Calculated properties

Within PET-OMat-S (machine-learned potential), the (010) surface of Pb3SnSe2Te2 in Cm (8.8 Å film) is found to have a surface energy of 0.19 J/m². Within HISS, the (010) surface of GaAlAsSb in Pmm2 (6.3 Å film) (remark: doubtful: it includes the strain energy of another functional's geometry) is found to have a surface energy of 0.75 J/m². a Ce2Pd2In(100) slab in P4/mbm, no. 127 (7.7 Å film) was studied in MACE-MPA-0 (machine-learned potential), where its surface energy equals 1.13 J/m². Within PET-MAD-S 1.6 (machine-learned potential), a ZnAl2Se4(101) slab in I-42m, no. 121 (9.7 Å film) is found to have a surface energy of 0.61 J/m². The (100) surface of BaIrPdIn2 in P4/nmm (9.3 Å film) was studied in vdW-DF2 (remark: doubtful: it includes the strain energy of another functional's geometry), where its surface energy equals 0.54 J/m². an ordered Cd0.2Zn0.8S(100) slab in Imm2, no. 44 (5.8 Å film) was studied in PET-MAD-S 1.6 (machine-learned potential), where its surface energy equals 0.54 J/m². Within PET-OMat-S (machine-learned potential), a TiW(010) slab in Cmme, no. 67 (6.8 Å film) is found to have a surface energy of 2.31 J/m². The (110) surface of Sc2Cu2Sn in Cmmm (7.9 Å film) was studied in DFT (LDA) (remark: doubtful: it includes the strain energy of another functional's geometry), where its surface energy equals 1.65 J/m². The (10-10) surface of In2AlPAs2 in P-3m1 (13.4 Å film) was studied in PET-OMat-S (machine-learned potential), where its surface energy equals 0.32 J/m². Within MACE-MPA-0 (machine-learned potential), the (100) surface of ZrMoO4 in Cmmm (13.4 Å film) is found to have a surface energy of 0.77 J/m². a RaSb2O6(10-11) slab in P-31m, no. 162 (11.0 Å film) was studied in DFT-PBEsol (remark: doubtful: the cell isn't fully relaxed), where its surface energy equals 0.78 J/m². a BaPt2Al2(101) slab in I4/mmm, no. 139 (8.0 Å film) was studied in r2SCAN+D3(BJ)+SOC (remark: doubtful: it includes the strain energy of another functional's geometry), where its surface energy equals 1.27 J/m².